Mg3CdTe4 (space group P-43m), interstitial Li, an ordered alloy by r2SCAN+rVV10 with HSE06 band edges (remark: the carriers may be the host's own; a lower state may be missing; a further charge may be stable) → only stable charge 1 e
ordered Ga0.25Al0.75P (space group P-43m), Y on the Ga site, ordered alloy by r2SCAN with HSE06 band edges → only stable charge 0.00 e
monoclinic As2Se3 (space group P2_1/c), P on the As site, 4e site, 3-fold Se coordination, ⟨d⟩ = 2.42 Å by DD-RSH-CAM → only stable charge 0.00 e